{"formula": "Cl10 H30 N10 Re1 Ru2", "sg": "C2/m", "xc": "r²SCAN+rVV10 shifted to the HSE06 gap", "refractive index at 589 nm for light polarized along b": 1.79, "refractive index (589 nm, 20° from c)": 1.80, "refractive index at 589 nm in a direction 30° from the a axis": 1.86}
{"formula": "Na3 Si1 Te3", "sg": "P21/c", "xc": "r²SCAN+rVV10 shifted to the HSE06 gap", "refractive index at 589 nm in a direction 59° from the a axis": 2.50, "refractive index (589 nm, 29° from c)": 2.66, "refractive index at 589 nm for light polarized along b": 2.67}
{"formula": "Na2 Nb4 O19 Se4", "sg": "P-1", "xc": "r²SCAN shifted to the HSE06 gap", "refractive index n at 25° from [010] (λ = 589 nm)": 2.00, "refractive index at 589 nm in a direction 38° from the a axis": 2.07, "refractive index (589 nm, 37° from c)": 2.08}
{"formula": "C6H6BrCdNO3", "sg": "P-1", "xc": "r²SCAN+rVV10 shifted to the HSE06 gap", "refractive index nearly perpendicular to (100) at a wavelength of 589 nm": 1.59, "refractive index (589 nm, 40° from c)": 1.83, "refractive index n at 23° from [010] (λ = 589 nm)": 1.87}
{"formula": "Bi1 Se2", "sg": "P1", "xc": "r²SCAN shifted to the HSE06 gap + SOC", "refractive index at 589 nm in a direction 3° from the a axis": 4.01, "refractive index (589 nm, 26° from c)": 4.27, "refractive index n at 43° from [010] (λ = 589 nm)": 4.95}
{"formula": "Er1 O8 P2 Rb3", "sg": "P-3m1", "xc": "r²SCAN shifted to the HSE06 gap", "RI at 589 nm (polarization ⊥ c)": 1.64, "real part of the refractive index for E ∥ c at 589 nm": 1.62}
{"formula": "KCaUCl6", "sg": "P-31c", "xc": "r²SCAN+U shifted to the HSE06 gap", "RI at 589 nm (polarization ⊥ c)": 1.69, "real part of the refractive index for E ∥ c at 589 nm": 1.66}
{"formula": "Be1 H1 I1", "sg": "Cmc21", "xc": "r²SCAN+rVV10 shifted to the HSE06 gap", "refractive index along the a axis at 589 nm": 2.19, "refractive index at 589 nm for light polarized along b": 2.01, "real part of the refractive index for E ∥ c at 589 nm": 1.91}